Calculated properties

At the r2SCAN level, Ca3YPd8 in R3m shows an E_form of -0.74 eV atom⁻¹.
At the r2SCAN+rVV10 level, Cs2LiAmAt6 in Fm-3m shows an E_form of -1.31 eV atom⁻¹.
At the r2SCAN level, NaSb(PO4)2 in C2/m shows an E_form of -2.12 eV atom⁻¹.
According to r2SCAN+rVV10, HgCd4Po5 in R3m has an E_form of -0.25 eV atom⁻¹.
According to r2SCAN, Ca2AgOsO6 in R3 has an E_form of -1.85 eV atom⁻¹.
According to r2SCAN, Ta3Nb2In in C2/m has an E_form of 0.01 eV atom⁻¹.
According to r2SCAN+rVV10, CaSeBr in C2/m has an E_form of -1.90 eV atom⁻¹.
At the r2SCAN+U level, NiPdF5 in P-1 shows an E_form of -1.76 eV atom⁻¹.
According to r2SCAN+U, 1212-type TlBa2YCu2O7 has an E_form of -2.13 eV atom⁻¹.
At the r2SCAN level, La2RhIn6Sn2 in P4/mmm shows an E_form of -0.58 eV atom⁻¹.
At the r2SCAN level, Ti8C3As2N3 in P-3m1 shows an E_form of -1.32 eV atom⁻¹.
At the r2SCAN level, Pd2AuIn4 in R-3m shows an E_form of -0.42 eV atom⁻¹.
At the r2SCAN level, V4CrMn3 in P4/mmm shows an E_form of -0.17 eV atom⁻¹.
According to r2SCAN+U+rVV10, MnZrF6·5H2O in C2 has an E_form of -1.99 eV atom⁻¹.
At the r2SCAN level, Ti4SiC2Sb in P-6m2 shows an E_form of -0.79 eV atom⁻¹.
At the r2SCAN+U level, Sr8Co4Fe4O23 in Imm2 shows an E_form of -2.10 eV atom⁻¹.
In the lab, Sb4O5Cl2 (P21/c) shows a formation enthalpy of -346.9 kcal/mol, or -1.368 eV/atom (298 K). At the r2SCAN+rVV10 level, Sb4O5Cl2 in P21/c shows an E_form of -1.41 eV atom⁻¹.
According to r2SCAN, Sc4P3Te in P63/mmc has an E_form of -1.67 eV atom⁻¹.
According to r2SCAN, Hf3Pd12Ag in P4/mmm has an E_form of -0.69 eV atom⁻¹.
According to r2SCAN, NbCo3B2 in P6/mmm has an E_form of -0.32 eV atom⁻¹.
At the r2SCAN+rVV10 level, YbSe4Br6 in P-1 shows an E_form of -0.69 eV atom⁻¹.
At the r2SCAN+rVV10 level, RbCuBr6 in P-1 shows an E_form of -0.64 eV atom⁻¹.
At the r2SCAN level, La6Au3N in P21/c shows an E_form of -0.82 eV atom⁻¹.
According to r2SCAN+U, Bi2NiTiO6 in P21/c has an E_form of -1.91 eV atom⁻¹.
At the r2SCAN+rVV10 level, sumanene (C21H12) shows an E_form of 0.09 eV atom⁻¹.
At the r2SCAN level, Ac4Mg3Cd in P4/mmm shows an E_form of -0.16 eV atom⁻¹.
According to r2SCAN, Ag3Au4In2 in C2/m has an E_form of -0.13 eV atom⁻¹.
According to r2SCAN, Ba2CaAmO6 in P21/c has an E_form of -2.89 eV atom⁻¹.
At the r2SCAN+rVV10 level, C17H14NOP in P-1 shows an E_form of -0.04 eV atom⁻¹.
At the r2SCAN level, YbNi3Ga2 in P6/mmm shows an E_form of -0.51 eV atom⁻¹.
According to r2SCAN+U, MnCr3P6Te2O24 in P1 has an E_form of -2.16 eV atom⁻¹.
According to r2SCAN, Dy2B4C in Immm has an E_form of -0.67 eV atom⁻¹.